Calculated properties

According to HSE06, Va<sub>Al</sub><sup>×</sup> in monoclinic Al<sub>2</sub>MgPdPt<sub>2</sub>Zr<sub>3</sub> (No. 8) (27-atom cell) has a density of electronic states g(E) within roughly 0.4 eV on either side of the Fermi level of 0.473 states/eV per atom.